Computed values

Calculations on a Ga atom (neighbours O at 1.79, 1.83, 1.88 and 1.89 Å; nearest metal Ga at 3.08 Å; 4.19 Å from the defect) at interstitial H (charge 0; as H on metal; nearest metals Zn at 1.7 Å, Zn at 2.7 Å, Zn at 2.8 Å, Ga at 2.9 Å and Zn at 3.0 Å) in amorphous InGaZnO4 with DFT-r2SCAN (remark: a learned potential made the glass; this form is never the stable one in HSE06) yield a s-orbital spin population in the atom's PAW sphere of 0.001 electrons, a p spin population ρp inside the atom's PAW sphere of 0.004 electrons and a local d spin magnetization in the PAW sphere of 0.002 electrons.